Calculated properties

pristine Mo(110), surface Mo atom (bonded to 10 Mo, and to 2 C and Ru of the adsorbate; level with the adsorbate-free surface's top heavy atom) beside reacted tricarbonyl(2,3-dimethylbutadiene)ruthenium (split into C8H10O2Ru (on Mo) and CO (on Mo)), 0.89 nm⁻² coverage
functional: r2SCAN+rVV10
remark: other products may be lower
length of the shortest molybdenum–molybdenum bond: 2.62 Å
longest Mo–Mo bond length: 3.30 Å
minimum Mo–C bond distance to the adsorbed species: 2.17 Å
longest Mo–C(ads) bond length: 2.29 Å
bond length between surface Mo and adsorbate Ru: 2.53 Å